{"formula": "gas-phase ion-pair formation e⁻ + InMeF → InMe⁺ + F⁻ + e⁻", "xc": "PBE0-D3(BJ)//ωB97X-D3(BJ)", "remark": "not checked against measurements", "0 K thermochemical limit for the reaction [eV]": 7.69}
{"formula": "cleavage of the SbH2–vinyl bond upon electron attachment to the isolated molecule to give SbH2 and the C2H3⁻ anion", "xc": "PBE0-D3(BJ)//ωB97X-D3(BJ)", "remark": "not checked against measurements", "0 K thermochemical limit for the reaction [eV]": 2.16}
{"formula": "gas-phase dissociative ionization e⁻ + MnCp(NH2) → MnCp⁺ + NH2 + 2 e⁻", "xc": "PBE0-D3(BJ)//ωB97X-D3(BJ)", "remark": "not checked against measurements", "0 K thermochemical limit for the reaction [eV]": 9.89}
{"formula": "electron-induced heterolysis InCl2(NH2) → InCl2⁺ + NH2⁻ in the gas phase", "xc": "PBE0-D3(BJ)//ωB97X-D3(BJ)", "remark": "not checked against measurements", "0 K thermochemical limit for the reaction [eV]": 10.38}
{"formula": "gas-phase ion-pair formation e⁻ + SnH2(CF3) → SnH2⁺ (as loosely held pieces) + CF3⁻ + e⁻", "xc": "PBE0-D3(BJ)//ωB97X-D3(BJ)", "remark": "not checked against measurements", "0 K thermochemical limit for the reaction [eV]": 7.87}
{"formula": "dissociative electron attachment to gas-phase PtOCl2 yielding PtOCl⁻ + Cl", "xc": "CCSD(T)//ωB97X-D3(BJ)", "remark": "not checked against measurements; a ground state's spin is unsure", "0 K thermochemical limit for the reaction [eV]": -1.56}
{"formula": "gas-phase dissociative ionization e⁻ + Zr(OtBu)2 → Zr(OtBu) + OtBu⁺ (rearranged) + 2 e⁻", "xc": "ωB97M-V//ωB97X-D3(BJ)", "remark": "not checked against measurements; spin-contaminated", "0 K thermochemical limit for the reaction [eV]": 10.83}
{"formula": "gas-phase electron-impact dissociative ionization e + AsHF2 → AsHF⁺ + F + 2e", "xc": "CCSD(T)//ωB97X-D3(BJ)", "remark": "not checked against measurements", "0 K thermochemical limit for the reaction [eV]": 13.86}
{"formula": "the gas-phase dissociative electron attachment e⁻ + SbH2(NH2) → SbH(NH2)⁻ + H", "xc": "PBE0-D3(BJ)//ωB97X-D3(BJ)", "remark": "not checked against measurements", "0 K thermochemical limit for the reaction [eV]": 1.61}
{"formula": "the gas-phase dissociative electron attachment e⁻ + ScCl2(SH) → ScCl2 + SH⁻", "xc": "r²SCAN-D4//ωB97X-D3(BJ)", "remark": "not checked against measurements", "0 K thermochemical limit for the reaction [eV]": 1.82}
{"formula": "dissociative electron attachment to gas-phase SiH2Br yielding SiHBr⁻ + H", "xc": "CCSD(T)//ωB97X-D3(BJ)", "remark": "not checked against measurements", "0 K thermochemical limit for the reaction [eV]": 1.19}
{"formula": "gas-phase ion-pair formation e⁻ + RhCp(thf) → Rh(thf)⁺ + Cp⁻ + e⁻", "case": "thf: tetrahydrofuran", "xc": "r²SCAN-D4//ωB97X-D3(BJ)", "remark": "not checked against measurements", "0 K thermochemical limit for the reaction [eV]": 7.79}
{"formula": "gas-phase dissociative electron attachment e⁻ + ZnMePh → ZnPh⁻ + CH3", "xc": "r²SCAN-D4//ωB97X-D3(BJ)", "remark": "not checked against measurements", "0 K thermochemical limit for the reaction [eV]": 1.86}
{"formula": "gas-phase dissociative electron attachment e⁻ + SiMe2(OSiMe3)2 → (CH3)2SiOSi(CH3)2OSi(CH3)3 + CH3⁻", "case": "parent molecule: octamethyltrisiloxane", "xc": "PBE0-D3(BJ)//ωB97X-D3(BJ)", "remark": "not checked against measurements", "0 K thermochemical limit for the reaction [eV]": 3.92}
{"formula": "gas-phase electron-impact dissociative ionization e + CHFClI → CHFCl⁺ + I + 2e", "xc": "PBE0-D3(BJ)//ωB97X-D3(BJ)", "0 K thermochemical limit for the reaction [eV]": 10.51}
{"formula": "the gas-phase ion-pair formation e⁻ + MoCl2Br3 → MoCl2Br2⁺ + Br⁻ + e⁻", "xc": "PBE0-D3(BJ)//ωB97X-D3(BJ)", "remark": "not checked against measurements", "0 K thermochemical limit for the reaction [eV]": 6.58}
{"formula": "gas-phase dissociative electron attachment e⁻ + InH(NMe3) → In(NMe3)⁻ + H", "xc": "ωB97M-V//ωB97X-D3(BJ)", "remark": "not checked against measurements", "0 K thermochemical limit for the reaction [eV]": 2.68}
{"formula": "gas-phase dissociative electron attachment e⁻ + LaEtCl2 → LaCl2 + C2H5⁻", "xc": "PBE0-D3(BJ)//ωB97X-D3(BJ)", "remark": "not checked against measurements", "0 K thermochemical limit for the reaction [eV]": 3.03}
{"formula": "the gas-phase ion-pair formation e⁻ + SO → S⁺ + O⁻ + e⁻", "xc": "CCSD(T)//ωB97X-D3(BJ)", "remark": "not checked against measurements", "0 K thermochemical limit for the reaction [eV]": 14.09}
{"formula": "gas-phase ion-pair formation e⁻ + n-C3F7OCF=CF2 → n-C3F7⁺ + CF2CFO⁻ + e⁻", "case": "parent molecule: perfluoro(propyl vinyl ether)", "xc": "r²SCAN-D4//ωB97X-D3(BJ)", "remark": "not checked against measurements", "0 K thermochemical limit for the reaction [eV]": 9.04}
{"formula": "gas-phase electron-impact dissociative ionization e + YF3 → YF2⁺ + F + 2e", "xc": "PBE0-D3(BJ)//ωB97X-D3(BJ)", "remark": "not checked against measurements", "0 K thermochemical limit for the reaction [eV]": 13.00}
{"formula": "the gas-phase dissociative electron attachment e⁻ + n-C4H10 → nPr⁻ + CH3", "case": "parent molecule: butane", "xc": "CCSD(T)//ωB97X-D3(BJ)", "remark": "not checked against measurements", "0 K thermochemical limit for the reaction [eV]": 3.77}
{"formula": "the gas-phase dissociative electron attachment e⁻ + 4-ClC6H4NH2 → C6H5ClN⁻ (SMILES [NH]c1ccc(Cl)cc1) + H", "case": "parent molecule: 4-chloroaniline", "xc": "B2GP-PLYP-D3(BJ)//ωB97X-D3(BJ)", "remark": "not checked against measurements", "0 K thermochemical limit for the reaction [eV]": 1.99}
{"formula": "gas-phase dissociative ionization e⁻ + SiEtCl3 → SiEtCl2 + Cl⁺ + 2 e⁻", "xc": "CCSD(T)//ωB97X-D3(BJ)", "remark": "not checked against measurements", "0 K thermochemical limit for the reaction [eV]": 17.71}
{"formula": "gas-phase ion-pair formation e⁻ + SnMe3(CH2Ph) → SnMe2(CH2Ph)⁺ + CH3⁻ + e⁻", "xc": "ωB97M-V//ωB97X-D3(BJ)", "remark": "not checked against measurements", "0 K thermochemical limit for the reaction [eV]": 8.93}
{"formula": "gas-phase electron-impact dissociative ionization e + TaCl3(NH2) → TaCl2(NH2)⁺ + Cl + 2e", "xc": "PBE0-D3(BJ)//ωB97X-D3(BJ)", "remark": "not checked against measurements", "0 K thermochemical limit for the reaction [eV]": 11.37}
{"formula": "gas-phase dissociative electron attachment e⁻ + 1,3-C4F6 → CF2CFCFCF⁻ + F", "case": "parent molecule: hexafluoro-1,3-butadiene", "xc": "B2GP-PLYP-D3(BJ)//ωB97X-D3(BJ)", "remark": "not checked against measurements", "0 K thermochemical limit for the reaction [eV]": 2.78}
{"formula": "ionizing electron–GeH(NH2)2 collision in the gas phase that yields the GeH(NH2) cation, a neutral NH2 fragment and 2 free electrons", "xc": "CCSD(T)//ωB97X-D3(BJ)", "remark": "not checked against measurements", "0 K thermochemical limit for the reaction [eV]": 10.58}
{"formula": "the gas-phase dissociative electron attachment e⁻ + MnCp(OH) → MnCp⁻ + OH", "xc": "B2GP-PLYP-D3(BJ)//ωB97X-D3(BJ)", "remark": "not checked against measurements", "0 K thermochemical limit for the reaction [eV]": 3.39}
{"formula": "the gas-phase dissociative ionization e⁻ + BF(OH2) → BF + H2O⁺ + 2 e⁻", "xc": "PBE0-D3(BJ)//ωB97X-D3(BJ)", "remark": "not checked against measurements; the neutral has a lower form", "0 K thermochemical limit for the reaction [eV]": 12.47}
{"formula": "gas-phase electron-impact dissociative ionization e + C2F3Cl → CFClCF⁺ + F + 2e", "case": "parent molecule: chlorotrifluoroethylene", "xc": "B2GP-PLYP-D3(BJ)//ωB97X-D3(BJ)", "remark": "this method's mean absolute error is over its lab check's limit; a ground state's spin is unsure", "0 K thermochemical limit for the reaction [eV]": 15.01}
{"formula": "process e⁻ + Rh(SiH3)(CO)4 → Rh(CO)4⁻ + SiH3 (DEA, gas phase)", "xc": "PBE0-D3(BJ)//ωB97X-D3(BJ)", "remark": "not checked against measurements", "0 K thermochemical limit for the reaction [eV]": -0.11}